Formula & Space group & Theory & Remark & Formation energy [eV/atom] \\
\hline
SnAlSbTe4 & #160 & r2SCAN & doubtful: it includes the strain energy of another functional's geometry & -0.25 \\
Ir4YCa & #216 & PBEsol & - & -0.61 \\
Zn2Cd2MgPbSe6 & #8 & HSE06 & - & -0.82 \\
Cu2YLaO2Te2 & #99 & PBEsol & - & -1.88 \\
BaTiS3 & Cmmm & PBEsol & - & -1.70 \\
CuBO2 & #122 & PBEsol & - & -1.55 \\
NbTi5C3N3 & #156 & r2SCAN & - & -1.44 \\
InSiTe2S & #5 & SevenNet-l3i5+D3(BJ) (machine-learned potential) & - & -0.37 \\
ordered Mg0.25Hg0.75Te & #215 & revTPSS & - & -0.29 \\
Cd3Zn3Te5Se & Cm & r²SCAN+rVV10 & - & -0.43 \\
Sn2VS3Se3 & #146 & HSE06+D3(BJ) & - & -0.56 \\
ordered In0.2Al0.8P & #82 & PBEsol & - & -0.50 \\